Task: estimate the r2SCAN+U result for monoclinic BaNbO₈V₂ (C2/m).
Answer: magnetic moment 0.08 μB/atom

Q: What does r2SCAN+rVV10 give for orthorhombic AgO₇Se₂Ta (Cmcm)?
A: The hole density of states mass is 9.9 m_e, the effective density of valence states at 300 K is 7.9e+20 per cm³ and the distance to the next valence band is 0.00 eV.

Q: What does DFT-r2SCAN give for orthorhombic CoFe₂Pt₃ (Cmmm)?
A: The states at Fermi level with spin-orbit coupling is 0.65 per eV per atom and the cohesive energy with spin-orbit coupling is 5.15 eV/atom.

Q: What does DFT-HSE06 give for NaAgMnI4 (I-4)?
A: The calculated band gap is 3.71 eV.

Task: estimate the DFT-r2SCAN result for Ca3Al2N4 (Pnnm).
Answer: formation energy -1.31 eV/atom

Q: What does DFT-r2SCAN give for orthorhombic DyGeSn (Cmcm)?
A: The permittivity at 633 nm (ε1) is -1.9 and the permittivity at 633 nm (ε2) is 18.

Task: estimate the DFT-r2SCAN result for tetragonal CaCo₄Sn₆ (I4̄2m).
Answer: mean interband ε2 from 800 to 2500 nm 14

Q: What does DFT-r2SCAN give for Ni9Sn2Te (P4/mmm)?
A: The states at the Fermi level per eV per atom of its element (Ni 3d) is 0.67, the states at the Fermi level per eV per atom of its element (Sn 5s) is 0.014, the states at the Fermi level per eV per atom of its element (Sn 5p) is 0.19, the states at the Fermi level per eV per atom of its element (Te 5s) is 0.034 and the states at the Fermi level per eV per atom of its element (Te 5p) is 0.67.

Task: estimate the DFT-r2SCAN result for hexagonal CrO₈Pt₃ (P6₃mc).
Answer: site moments (Pt) -0.04 μB and site moments (Cr) 2.02 μB

Task: estimate the DFT-r2SCAN result for hexagonal GaSc₆Sn₂ (P6̄2m).
Answer: resistivity times mean free path along worst axis 76.1 ×10⁻¹⁶ Ω m² and spin polarisation of current 64 %

Q: What does DFT-r2SCAN give for trigonal CsF₈H₂Pa (P3̄)?
A: The mean Bader charge (Cs) is 0.95 e, the mean Bader charge (Pa) is 3.27 e, the mean Bader charge (H) is 0.76 e and the mean Bader charge (F) is -0.72 e.

Q: What does DFT-HSE06 give for monoclinic Eu₂NpO₆Sr (C2/m)?
A: The calculated least direct gap is 0.15 eV.

Q: What does r2SCAN+rVV10 give for Ba11Sb10 (Immm)?
A: The shear modulus is 19.0 GPa, the Young's modulus is 47.5 GPa, the Poisson ratio is 0.25, the density is 5.50 g/cm³, the hydrostatic bulk modulus is 31.1 GPa and the universal anisotropy index is 0.24.

Task: estimate the DFT-r2SCAN result for tetragonal Ni₄Rh₃Zn (I4/mmm).
Answer: field gradient Vzz (Ni) 2.39 ×10²¹ V/m², field gradient's asymmetry (Ni) 0.82, quadrupole coupling size (Ni) 9.35 MHz, highest NQR line (Ni) 5.17 MHz, field gradient Vzz (Zn) 3.10 ×10²¹ V/m² and field gradient's asymmetry (Zn) 0.00

Q: What does DFT-r2SCAN give for orthorhombic AgFe₂Sc₆ (Immm)?
A: The states at the Fermi level per eV per atom of its element (Sc 3d) is 1.01, the states at the Fermi level per eV per atom of its element (Fe 3d) is 0.74 and the states at the Fermi level per eV per atom of its element (Ag 4d) is 0.056.

Task: estimate the r2SCAN+rVV10 result for orthorhombic As₂Rb₃Sc (Ibam).
Answer: field gradient Vzz (Sc) -2.68 ×10²¹ V/m², field gradient's asymmetry (Sc) 0.34, quadrupole coupling size (Sc) 14.3 MHz, highest NQR line (Sc) 3.02 MHz, field gradient Vzz (As) 4.52 ×10²¹ V/m² and field gradient's asymmetry (As) 0.23